Simulation summary

Task: estimate the PBE0 result for BiSeCl [P2₁/m, monoclinic].
Answer: onset of strong absorption (10 per μm) 3.840 eV, reflectance at 589 nm 21.58 %, refractive index at 589 nm 2.735, extinction coefficient at 589 nm 0.000, refractive index at 193 nm 1.732 and extinction coefficient at 193 nm 2.873